First-principles data

[DFT-r2SCAN] rhombohedral CaMg₂Zn₂Ga₂ (R3̄m): bare Drude plasma energy = 4.43 eV, minimum unscreened plasma energy over polarizations = 3.33 eV, lowest-energy plasmon = 12.43 eV, −Re(ε)/Im(ε) at a wavelength of 633 nm = 0.01, solar energy absorption of an opaque layer = 42 %, luminous transmittance of a 10 nm thick film = 16 %
[DFT-r2SCAN] tetragonal Cu₃MnSe₄ (I4̄2m): mean Bader charge on copper atoms = 0.51 e, mean Bader charge on manganese atoms = 1.10 e, mean Bader charge on selenium atoms = -0.65 e